Computed values

When Ir in place of one Si atom in the top plane of the Co/Si-terminated CoSi(100) surface is calculated with rev-vdW-DF2 (remark: this method missed its lab check on pure metals), the segregation energy (from the like site 4.4 Å deep, negative if this site is favored) is -0.47 eV.